C22H25Br2NO2S2Ge in P-1 by r2SCAN+D3(BJ) (remark: without LO-TO splitting) => top optical phonon 3210 cm⁻¹
AlGa3Se4Te2 in Cm by PET-OMAD-S+D3(BJ) (machine-learned potential) (remark: without LO-TO splitting) => top optical phonon 393 cm⁻¹
MgAu2SiSe4 in I-42m by PBEsol (remark: without LO-TO splitting) => top optical phonon 383 cm⁻¹
C18H15IF3NO in P1 by SevenNet-l3i5+D3(BJ) (machine-learned potential) (remark: without LO-TO splitting) => top optical phonon 3307 cm⁻¹
Pt6CoSi7 in P4/mmm by PBEsol (remark: without LO-TO splitting) => top optical phonon 399 cm⁻¹
Ni3AuSe in Pm-3m by SOGGA (remark: without LO-TO splitting) => top optical phonon 459 cm⁻¹
Ti3NbAlCo in Amm2 by PET-OMat-S (machine-learned potential) (remark: without LO-TO splitting) => top optical phonon 336 cm⁻¹
TaHf2Cr4Mo in Pmmm by PBEsol (remark: without LO-TO splitting) => top optical phonon 280 cm⁻¹
Zr4Ti2MoBi in Amm2 by MACE-MPA-0 (machine-learned potential) (remark: without LO-TO splitting) => top optical phonon 191 cm⁻¹
Fe4PtPdNi2 in Cmmm by MACE-MPA-0 (machine-learned potential) (remark: without LO-TO splitting) => top optical phonon 226 cm⁻¹
InCuSn8 in C222 by PET-OMat-S (machine-learned potential) (remark: without LO-TO splitting) => top optical phonon 142 cm⁻¹
C8H16N2O8S2 in P-1, under an applied pressure of 4 GPa by SevenNet-0+D3(BJ) (machine-learned potential) (remark: doubtful: it relaxed to a cell whose proportions differ from the given one's by over 8%; without LO-TO splitting) => top optical phonon 3224 cm⁻¹
HfRuGe in Pnma by PET-OMat-S (machine-learned potential) (remark: without LO-TO splitting) => top optical phonon 273 cm⁻¹
Sb3S2 in I4/mmm by rVV10 (remark: without LO-TO splitting) => top optical phonon 145 cm⁻¹
B5N4Sb in Imm2 by PET-MAD-S 1.6 (machine-learned potential) (remark: without LO-TO splitting) => top optical phonon 1080 cm⁻¹
Ni6IrPt in P4/mmm by SevenNet-l3i5 (machine-learned potential) (remark: without LO-TO splitting) => top optical phonon 271 cm⁻¹
MnFeIr2Co2Ga2 in P-4m2 by PET-OMat-S (machine-learned potential) (remark: without LO-TO splitting) => top optical phonon 266 cm⁻¹
Ba6NiCu in P-31c by PET-OMat-S (machine-learned potential) (remark: without LO-TO splitting) => top optical phonon 108 cm⁻¹
C5H5BrClN in Pca2_1, under an applied pressure of 1.5 GPa by r2SCAN+D3(BJ) (remark: without LO-TO splitting) => top optical phonon 3245 cm⁻¹
PtAgRu6 in P4/mmm by SevenNet-0 (machine-learned potential) (remark: without LO-TO splitting) => top optical phonon 209 cm⁻¹
VNbCN in C2/m by PET-MAD-S 1.6 (machine-learned potential) (remark: without LO-TO splitting) => top optical phonon 637 cm⁻¹
BaCaV2O7 in C2 by PBEsol (remark: without LO-TO splitting) => top optical phonon 902 cm⁻¹
Cu5Zn4Sn in P4/mmm by PBEsol (remark: without LO-TO splitting) => top optical phonon 204 cm⁻¹
Cu5Hg2Al in I4/mmm by PBEsol (remark: without LO-TO splitting) => top optical phonon 299 cm⁻¹